First-principles data

Q: What does SCAN give for Cr on the Mg site (Cr_Mg) in trirutile Bi2MgO6 (1/4 substitution) (remark: doubtful: the moment doesn't fit the electron count, so bands are partly filled on this k-mesh)?
A: The net spin magnetization integrated over the cell is 3.07 μ_B and the largest atomic spin magnetic moment is 2.763 μ_B.

Q: What does LDA give for a neutral vacancy on the Ti sublattice (v_Ti) (site 1 of 2) in Mo5VTi2N4 [#25] (periodic cell with 24 atoms)?
A: The DOS within ~0.4 eV of E_F is 0.585 states/eV per atom.

Q: What does LDA give for a (110) film of RbK4F5 (about 11 Å thick ({321} on the underlying cubic axes))?
A: The valence band maximum below the vacuum level is 5.71 eV.

Q: What does PBEsol give for a neutral vacancy on the In sublattice (V_In) (8-fold site) in In2Au4Sb [#11] (periodic cell with 28 atoms)?
A: The DOS within ~0.4 eV of E_F is 0.384 states/eV per atom.

Task: estimate the r2SCAN+SOC result for Te on the P site (Te_P) in Y6SbP2S3 [#12] (Te doping level: 12.5%).
Answer: DOS within ~0.4 eV of E_F 0.329 states/eV per atom

Task: estimate the r2SCAN+rVV10 result for a (001)-oriented surface of CdPb4S5 [#87] (slab thickness = 8.8 Å).
Answer: specific surface energy 0.41 J m-2

Task: estimate the LDA result for a neutral Rh-on-Ca antisite in Ca2RhZn3 [R-3m] (24-atom cell).
Answer: DOS within ~0.4 eV of E_F 0.513 states/eV per atom

Q: What does LDA give for W4Ti4C5 [#160]?
A: The DOS within ~0.4 eV of E_F is 0.473 states/eV per atom.

Task: estimate the DD-RSH-CAM result for Ge on the Bi site (Ge_Bi) in Bi6TeO12 [#148] (Ge doping level: 16.7%).
Answer: computed widest band gap in the vicinity of the Fermi level 2.661 eV, computed highest occupied to lowest unoccupied eigenvalue gap 2.661 eV, net spin magnetization integrated over the cell 1 μ_B and largest atomic spin magnetic moment 0.379 μ_B

Q: What does r2SCAN give for a neutral B vacancy (5-fold site) in YTaCo4B4 [P4/mmm] (40-atom cell)?
A: The DOS within ~0.4 eV of E_F is 0.543 states/eV per atom.

Q: What does PBEsol+D3(BJ) give for Hg2MgTe3 [#9] (remark: doubtful: it includes the strain energy of another functional's geometry)?
A: The ΔH_f is -0.22 eV atom⁻¹.

Task: estimate the r2SCAN result for Mn on the Ti site (Mn_Ti) (site 2 of 3) in ZnRu6Ti5 [#12] (1/10 substitution).
Answer: energy of substitution 1.49 eV

Task: estimate the PBEsol result for BaSr2Te3 [C2/c].
Answer: average volume per atom 38.0 A^3/atom

Task: estimate the HSE06 result for the (110) surface of Pt4NiAu [P4/mmm] (7.8 Å film).
Answer: DOS within ~0.2 eV of E_F 0.419 states/eV per atom, spin polarisation of the electronic states near the Fermi level -7.68 % and largest atomic spin magnetic moment 1.456 μ_B

Task: estimate the r2SCAN+rVV10 result for a (100)-oriented surface of tetragonal thallium monosulfide [#140] (slab thickness = 3.8 Å).
Answer: computed smallest valence-to-conduction band gap at the same k-point 1.581 eV
As measured, bulk TlS (α-NaFeO2 type, R-3m) has an optical gap of 1.0 eV (normal conditions, approximate, optical absorption).

Q: What does HSE12s give for a (010)-oriented surface of Ga2LaSr [#11] (slab thickness = 6.5 Å)?
A: The DOS within ~0.2 eV of E_F is 0.708 states/eV per atom.